Computed values

formula  space group  method  remark  ScSnSbTe4–ScGeSbTe4 mixing energy (R3m endmembers as reference) [meV per atom]
Sc2SnGeSb2Te8  Pm, monoclinic  DFT-HSE06  doubtful: it includes the strain energy of another functional's geometry  2.893